Cs1 Eu1 F7 Y1(20-1) surface [Cm] by r2SCAN+rVV10 => E_surf 0.52 J/m²
Fe2 Ni2 O9 Te2 [P321] by the RPA on the spins' coupling (on r2SCAN+U's orbitals) => RPA energy difference ΔE = E(AFM) − E(FM) -123 meV per magnetic atom
Mo2 N6 W1 [Cmcm] by r2SCAN+rVV10 => calculated Eg 1.23 eV
Co1 Ga2 Mn1 [I4/mmm] by r²SCAN => ρ_calc 8.04 g cm⁻³, atomisation energy per atom 3.57 eV atom⁻¹, Fermi-level density of states 0.344 per eV per atom